Simulation summary

formula & system & functional & remark & initial-state Sb 3d BE shift vs. the perfect crystal (avg. of 3 atoms, 3.0 Å from defect center) [eV] & initial-state Ga 2p BE shift vs. the perfect crystal (avg. of 2 atoms, 3.8 Å from defect center) [eV] & initial-state chemical shift of the gallium 2p binding energy for one atom 3.9 Å from the centre of the defect, referenced to the perfect lattice [eV] & initial-state Ga 2p BE shift vs. the perfect crystal (avg. of 6 atoms, 4.5 Å from defect center) [eV] & initial-state Ga 2p BE shift vs. the perfect crystal (avg. of 3 atoms, 5.3 Å from defect center) [eV] & initial-state Sb 3d BE shift vs. the perfect crystal (avg. of 2 atoms, 5.5 Å from defect center) [eV] \\
\hline
Ga1 Sb1 & gallium–antimony divacancy, net charge 0 e & r²SCAN & such values missed their lab check, which had only other elements; one k-point can split like atoms by about 0.3 eV & -0.59 & 0.66 & 0.71 & -0.17 & -0.23 & 0.25 \\